First-principles data

r2SCAN + spin-orbit coupling gives electrons in CaNb2O4 in Pbcm a (PF/τ)_max (300 K) of 15 ×10¹⁰ W/(m K² s), a (PF/τ)_max (600 K) of 30 ×10¹⁰ W/(m K² s) and a (PF/τ)_max (900 K) of 43 ×10¹⁰ W/(m K² s).
r2SCAN+rVV10 and r2SCAN predicts that 2H-WS2 in P63/mmc has a vibrational frequency with the highest IR intensity of 356 cm⁻¹, an intensity of the strongest IR band of 7.07 km/mol, an IR intensity summed over all modes of 9.26 km/mol and a highest longitudinal-optic (LO) polar mode frequency of 438 cm⁻¹.